PBEsol with the coupling to phonons run on PdNa2H5 in P4/mmm finished: γ = 1.46 mJ/(mol K²)
PBEsol with the coupling to phonons run on PbCuLi2 in F-43m finished: γ = 3.30 mJ/(mol K²)
PBEsol with the coupling to phonons run on Ba2Au in R-3m finished: γ = 8.89 mJ/(mol K²)
PBEsol with the coupling to phonons run on Ir3LaCaLi in R3m finished: γ = 29.67 mJ/(mol K²)